Computed values

- BaCu3Si (P4/nmm): r2SCAN+SOC (remark: doubtful: it includes the strain energy of another functional's geometry) E_f -0.13 eV/atom
- HfZrN (P2/m): LDA (remark: doubtful: it includes the strain energy of another functional's geometry) E_f -1.44 eV/atom
- Ca2Al2Ga2SnGe (Cmmm), superlattice, 1/1 stacking: LDA (remark: doubtful: it includes the strain energy of another functional's geometry) E_f -0.31 eV/atom
- CaYSe2 (P4/mmm): rMS-RPBEl (remark: doubtful: it includes the strain energy of another functional's geometry) E_f -1.85 eV/atom
- YZnAsO (P4/nmm): PBEsol E_f -1.88 eV/atom
- PbSn2S2Se (Cmc21): r²SCAN E_f -0.50 eV/atom
- SnS2 (I-42d): PET-OMat-S (machine-learned potential) E_f -0.33 eV/atom; vs lab value: SnS2 (hexagonal, P-3m1): formation enthalpy -153.6 kJ/mol, or -0.5307 eV/atom (298.15 K)
- MnPtNi6 (P4/mmm), superlattice, 2/2 stacking: HSE06 (remark: doubtful: it includes the strain energy of another functional's geometry) E_f -0.21 eV/atom
- ReMoS2SeTe (P3m1), superlattice, 1/1 stacking: r2SCAN+D3(BJ) E_f -0.49 eV/atom
- KCuC2 (P42/mmc): r²SCAN E_f 0.18 eV/atom
- ordered Sn3Te0.5Se0.5 (Pmmm), superlattice, 1/1 stacking: HSE06 (remark: doubtful: it includes the strain energy of another functional's geometry) E_f -0.06 eV/atom
- Y5B (R-3m): r²SCAN E_f 0.03 eV/atom